Calculated properties

formula & symmetry & theory & calculated band gap [eV] \\
\hline
HfNb2Sc & Cmm2 & DFT (r2SCAN) & 0.00 \\